First-principles data

1. pair of neutral Tc and Tl atoms in vacuum, lowest-energy state found, with respect to the isolated atoms: scalar-relativistic r2SCAN (remark: not checked against measurements) interaction energy (0.9 Å apart) 453.9 eV, interaction energy (1 Å apart) 284.6 eV
2. pair of neutral Si and Ta atoms in vacuum, most stable electronic state found: scalar-relativistic r2SCAN energy of the next electron configuration found above the lowest (0.25 Å apart) 0.64 eV, energy of the next electron configuration found above the lowest (0.4 Å apart) 0.27 eV, energy of the next electron configuration found above the lowest (0.5 Å apart) 0.29 eV, energy of the next electron configuration found above the lowest (0.6 Å apart) 0.94 eV, energy of the next electron configuration found above the lowest (0.8 Å apart) 0.57 eV, energy of the next electron configuration found above the lowest (1 Å apart) 0.28 eV
3. CoSi2(111) (bare, Si-Co-Si termination), surface Si atom (bonded to 2 Co and 2 Si, and to S of the adsorbate; level with the adsorbate-free surface's top heavy atom; one of 2 alike) beside adsorbed atomic S, surface coverage 0.91 nm⁻²: r2SCAN+rVV10 (remark: a bond of the surface opens) shortest bond length Si-Co 2.26 Å, longest bond length Si-Co 2.27 Å, shortest bond length Si-Si 2.57 Å, longest bond length Si-Si 2.59 Å, bond length Si-S (to the adsorbate) 2.34 Å
4. the reaction SiHCl* → SiH* + Cl* on Si-terminated NiSi2(111): optB88-vdW//rev-vdW-DF2 (remark: not checked against measurements) reaction energy (each species adsorbed separately) -0.24 eV
5. an antiparallel bilayer of HfS2 in AbC CbA stacking, under a vertical pressure of 1 GPa, sites lettered from the bottom, anions in capitals: rev-vdW-DF2 (remark: not checked against measurements; sensitive to the choice of valence shells) energy (enthalpy) relative to AbC AcB stacking 91.36 meV per unit cell, interlayer spacing between the facing atomic planes 3.341 Å
6. bare Ru(0001), reaction Ru(EtCp)(NC4H4) → Ru(EtCp)* + NC4H4* (Ru(EtCp)(NC4H4) = (ethylcyclopentadienyl)(pyrrolyl)ruthenium) at a full inhibitor layer of bis(dimethylamino)dimethylsilane (bound by SiMe2(NMe2)2 → SiC6H17N2* + ½ H2; 1.9 per nm²), less one molecule per cell,, 1.57 nm² cell: r2SCAN+rVV10 (remark: not checked against measurements; an unconfirmed saddle) transition-state energy (relative to the separated reactants) -0.22 eV, activation barrier (from the adsorbed state) 1.34 eV, shift of the transition-state energy by the inhibitor (inhibited less uninhibited surface, each at its best site) 3.37 eV
7. Si(110) with H termination away from the reaction site, reaction Cl* + H* → HCl(g) (recombinative desorption) at two bonded surface atoms (Si-Cl and Ge-H), slab model with a 1.25 nm² lateral cell: RPBE//r2SCAN+rVV10 (remark: not checked against measurements) reaction energy (to the separated products) 1.93 eV, reaction energy (to the adsorbed products, before desorption) 2.06 eV, desorption energy of the gaseous product -0.13 eV
8. HCO* → CO* + H* on Ir(111): optB88-vdW//rev-vdW-DF2 (remark: the same calculation in rev-vdW-DF2 missed its lab check) activation barrier from the adsorbed reactant 0.50 eV
9. α-cristobalite SiO2(101) with 4.9 single silanols per nm², reaction O-TaCl4* + BH3 → O-TaHCl3* + BH2Cl (ligand swap with a co-reactant; following O-H* + TaCl5 → O-TaCl4* + HCl; the grafted Ta is bonded to one O and one OH of the surface), 1.63 nm² cell: r2SCAN+rVV10 zero-point correction to the adsorption energy before reaction 0.15 eV, zero-point correction to the reaction energy (from the separated reactants to the separated products) 0.01 eV
10. pair of neutral Y and Xe atoms in vacuum, lowest-energy state found, with respect to the isolated atoms: scalar-relativistic ωB97M-V (remark: not checked against measurements) interaction energy (0.35 Å apart) 8243.2 eV, interaction energy (0.4 Å apart) 5652.3 eV, interaction energy (0.45 Å apart) 4047.1 eV, interaction energy (0.5 Å apart) 3010.7 eV, interaction energy (0.6 Å apart) 1751.4 eV, interaction energy (0.7 Å apart) 1035.7 eV
11. the intermediate in the aqueous cleavage of the Si-C bond of Si(OH)2-CH2 in the ring Si(OH)2CH2(SiH2CH2)2 (a cluster model of SiC or SiCO) by F⁻, 3 further explicit waters, etchant at 1 mol/L, associative path; at this point: adduct: B3LYP-D4/C-PCM Si-C distance (bond to the leaving group) 1.888 Å, Si-F distance (new bond) 1.866 Å, angle between the new bond and the bond to the leaving group 90 degrees
12. N2O adsorbed on the clean TiN(100) surface, molecular adsorption, coverage 0.86 nm⁻²: r2SCAN+rVV10 (remark: this method missed its lab check; at best metastable, as a reacted form is lower in r2SCAN+rVV10) adsorption energy (negative if bound) -1.26 eV
13. interstitial hydrogen near the interface between SiO2 and Si(110), 0.1 Å into the Si from interface 2, bonded to 2 Si at charge +1, bonded to 1 Si at charge -1, Fermi level at the VBM of Si, against H2 molecules: HSE06 hybrid DFT (remark: one site in one model; not checked against measurements) formation energy (charge 0) 1.48 eV, formation energy (charge -1) 2.04 eV
14. B at the Σ3 (110) twist grain boundary in bcc Mo, 1.19 solute atoms per nm²: r2SCAN meta-GGA (remark: this method missed its lab check) segregation energy from its most stable site in bulk Mo (negative if bound) (most stable site) -1.27 eV
15. gas-phase reaction cod → cyclo[CH2CHCHCH2CHCHCHCH] + H2, cod: 1,5-cyclooctadiene: r2SCAN+rVV10//PBE0-D3(BJ) (remark: not checked against measurements) reaction enthalpy at 298 K 107.9 kJ/mol
16. Hacac adsorbed on Si-terminated PtSi(011) (axes b < a < c), Hacac: acetylacetone (enol): optB88-vdW//rev-vdW-DF2 (remark: the same calculation in rev-vdW-DF2 missed its lab check on binding energies) harmonic free energy of adsorption at 10 Pa (200 °C) -0.60 eV, harmonic free energy of adsorption at 10 Pa (300 °C) -0.31 eV, harmonic free energy of adsorption at 10 Pa (400 °C) -0.02 eV
17. amorphous InGaZnO4 (a-InGaZnO4), In atom (bonded to 6 O; to 5 O without the defect; 3.92 Å from the defect) at an O vacancy (charge +2; the missing O was bonded to 2 Ga and 1 Zn; nearest metals Ga at 2.1 Å, Zn at 2.2 Å, Ga at 2.6 Å, Zn at 3.0 Å and In at 3.2 Å): r2SCAN meta-GGA (remark: not checked against measurements; a learned potential made the glass; without the cell's charged background, about 0.2 eV higher per unit of positive charge; with the core hole its sign may differ) initial-state In 1s binding-energy shift (relative to its element's mean in the defect-free film) 0.34 eV, initial-state In 1s binding-energy shift (relative to the same atom without the defect) 0.51 eV
18. β-Ga2O3 (space group C2/m), Ti on Ga's site next to a vacancy of Ga, charge 0, spin 1, on the Ga site with 4 O at a mean 1.84 Å and the Ga site with 4 O at a mean 1.84 Å, about C2h symmetry, nucleus: O with 4 Ga at 1.88 to 2.10 Å, 2.74 Å from the atom with the most spin, mean of 4 alike: PBEsol on HSE06 geometries isotropic ¹⁷O hyperfine coupling a -0.96 MHz, axial ¹⁷O hyperfine coupling b (A∥ = a + 2b) -3.84 MHz, quadrupole coupling eQVzz/h of ¹⁷O -2.13 MHz, net spin on the atom (in its Voronoi cell) 0.044 electrons
19. non-crystalline In–Ga–Zn oxide with [In]:[Ga]:[Zn] = 5:1:3, O atom (bonded to 2 In and 2 Zn at 1.91 to 2.35 Å), defect-free quenched configuration #1: r2SCAN with semicore states (remark: such values missed their lab check; a learned potential made the glass) quadrupole coupling C_Q of ¹⁷O 3.55 MHz
20. hydroxylated α-Al2O3(1-102), with 4.1 terminal OH and 4.1 bridging OH per nm², band of the bend of OH bonded to Al (5 modes per cell), 1.2 nm² cell: r2SCAN+rVV10 (remark: such values missed their lab check in r2SCAN+rVV10) harmonic wavenumber (intensity-weighted mean) 758 cm-1, harmonic wavenumber with D in place of H 587 cm-1
21. Sc in place of one Si atom 2.5 Å below the Ni/Si-terminated NiSi(111) surface, axes b < a < c: r2SCAN+rVV10 on rescaled rev-vdW-DF2 geometries (remark: the same calculation in rev-vdW-DF2 missed its lab check on pure metals) substitution energy (Sc taken from solid Sc, Si returned to solid Si) -0.14 eV, segregation energy (from the like site 4.9 Å deep, negative if this site is favored) -0.23 eV
22. interfacial H at coincident Mo(110)/Ru(0001), A = 1.05 nm² per solute, coincidence lattice of 15:16 surface meshes, azimuthal rotation 24.7°, Ru strained by 3% and 0.9%: r2SCAN meta-GGA (remark: this method missed its lab check; an idealized interface, with no sites tried inside the Ru) Rice-Wang change in the work of separation per solute atom (negative if embrittling) (solute on the Mo fracture surface) -0.89 eV, change in the work of separation per area (solute on the Mo fracture surface) -0.14 J/m²
23. monoclinic ZrO2 (P21/c) alloyed with Ti at 6.25% of the metal sites, coherent with the (111) plane of the polar phase at -1% biaxial strain, in its own most stable orientation, one SQS supercell (Zr30Ti2O64): DFT-LDA (remark: not checked against measurements; the monoclinic phase is strongly distorted) mean static permittivity (at fixed strain) 24.6, static permittivity normal to the film (at fixed strain, with its long axis at about 55° to the film's normal, its twofold axis at about 55° to the film's normal and the normal within its acute angle) 22.7, mean optical permittivity 5.39, lowest principal static permittivity (at fixed strain) 17.8, middle principal static permittivity (at fixed strain) 24.0, highest principal static permittivity (at fixed strain) 31.9
24. gaseous GeI, name: iodogermylidyne radical: ωB97M-V//ωB97X-D3(BJ) (remark: not checked against measurements) vertical ionization energy 7.27 eV, adiabatic ionization energy 7.20 eV, adiabatic electron affinity 1.46 eV
25. Ti(OiPr)4 adsorbed on bare Cu(111), coverage 0.67 per nm², intact: r2SCAN+rVV10 (remark: this method missed its lab check) adsorption energy (negative if bound) -1.86 eV
26. a-Al2O3/a-In3GaZn2O8 interface with a nearby oxygen vacancy, with the Fermi level at the a-In3GaZn2O8 VBM and O2 molecules as reference state, 3.9 Å into a-In3GaZn2O8 from interface 1, bonds to 1 gallium, 2 indium and 1 zinc: HSE06 hybrid DFT (remark: one site in one model; not converged with the cell's size; not checked against measurements) formation energy (charge 0) 3.16 eV
27. antipolar Pbca phase of Hf0.5Zr0.5O2 with Mg substituted on 3.12% of the cation sites and 1.56% of the O sites vacant for charge compensation, coherent with the (111) plane of the polar phase at +2% biaxial strain, in its own most stable orientation, one SQS supercell (Zr16Hf15MgO63): r2SCAN+rVV10 (remark: not checked against measurements) shortest edge of the pseudocubic cell 5.068 Å, middle edge of the pseudocubic cell 5.110 Å, longest edge of the pseudocubic cell 5.288 Å
28. lutetium-doped zinc blende Al0.75Sc0.25N, 4.17 at.% on the cation sublattice, relaxed lattice parameters and positions (zero stress), one Al34Sc12Lu2N48 SQS, no configurational averaging: r2SCAN meta-GGA (remark: not checked against measurements) lattice constant a 4.527 Å
29. Si, Cu_i–Zn_Si pair, charge +1, spin 1, about C3v symmetry, nucleus: Zn with 4 Si at 2.27 to 2.56 Å and 1 Cu at 2.34 Å, part of the defect, 2.55 Å from the atom with the most spin: DD-PBE0 on HSE06 geometries (remark: the ground state is unsure; probably depends on the cell's size) quadrupole coupling eQVzz/h of ⁶⁷Zn -41.0 MHz, net spin on the atom (in its Voronoi cell) 0.155 electrons
30. polar orthorhombic (Pca21) Hf0.5Zr0.5O2 with Sb on 6.25% of the cation sites and compensating vacancies on 1.56% of the O sites, stress-free, one quasi-random Hf15Zr15Sb2O63 cell: r2SCAN meta-GGA (remark: not checked against measurements) lattice constant a 5.295 Å, lattice constant b 5.060 Å, lattice constant c 5.095 Å
31. non-crystalline In–Ga–Zn oxide with [In]:[Ga]:[Zn] = 2:3:1, O atom (bonded to 3 Ga; 3.38 Å from the defect) at interstitial H (charge -1; as H on metal; nearest metals Zn at 1.6 Å, Ga at 2.6 Å, Ga at 2.7 Å, Ga at 3.1 Å and Ga at 3.1 Å): r2SCAN meta-GGA (remark: such values missed their lab check; a learned potential made the glass; usually not the lowest form at this charge) quadrupole coupling C_Q of ¹⁷O 4.25 MHz, field-gradient asymmetry η 0.60
32. the reaction Mo((CH3)3CNH)(NH2)* → Mo((CH3)3CNH)(NH)* + H* on Mo/N-terminated β-Mo2N(001): rev-vdW-DF2 N-H distance in the transition state (breaking bond) 1.44 Å, magnitude of the transition state's imaginary frequency (rigid slab) 1345 cm-1, net Bader charge on the adsorbate in the transition state -0.60 e, zero-point correction to the forward barrier -0.21 eV